DFT results

With DD-PBE0 on HSE06 geometries, we obtain for the F$_{O}$-Nb$_{Hf}$ complex in monoclinic hafnium dioxide (charge -1, spin 1/2, on the O site with 3 Hf at a mean 2.08 Å, about C1 symmetry, nucleus: Hf with 7 O at 2.04 to 2.29 Å, 3.31 Å from the atom with the most spin) (remark: hardly checked against measurements for such a metal; this charge is never the stable one; the isotropic part lacks core polarization) an isotropic ¹⁷⁷Hf hyperfine coupling a of 7.66 MHz and an axial ¹⁷⁷Hf hyperfine coupling b (A∥ = a + 2b) of 0.38 MHz.